ωB97X-D3(BJ) gives gaseous TiBr⁻ (triplet, anion of: titanium monobromide) a zero-point energy of 0.014 eV and a harmonic wavenumber of 229 cm-1.
ωB97X-D3(BJ) predicts that gaseous Ni(CO)3(NMe3)⁻ (doublet, in loosely held pieces, anion of: tricarbonyl(trimethylamine)nickel) has a zero-point energy of 3.929 eV.
ωB97X-D3(BJ) gives gaseous ZnEt(NHMe)⁻ (doublet, anion of: ethyl(methylamido)zinc) (remark: the ion is at best metastable) a zero-point energy of 3.147 eV.
ωB97X-D3(BJ) gives gaseous InH2I (name: dihydridoiodoindium) a zero-point energy of 0.344 eV.
ωB97X-D3(BJ) gives gaseous Fe(C4H6)(CO)3⁻ (doublet, rearranged, anion of: (butadiene)tricarbonyliron) a zero-point energy of 3.023 eV.
ωB97X-D3(BJ) predicts that gaseous Sn(tBu)(NMe2)3⁺ (doublet, cation of: (tert-butyl)tris(dimethylamido)tin) has a zero-point energy of 10.015 eV.
ωB97X-D3(BJ) predicts that gaseous InCl2(SMe) (name: dichloro(methanethiolato)indium) has a zero-point energy of 1.135 eV, a lowest harmonic wavenumber of 48 cm-1 and a highest harmonic wavenumber of 3188 cm-1.
ωB97X-D3(BJ) predicts that gaseous Ni(PF3)⁻ (doublet, anion of: (trifluorophosphine)nickel) has a zero-point energy of 0.261 eV, a lowest harmonic wavenumber of 158 cm-1 and a highest harmonic wavenumber of 829 cm-1.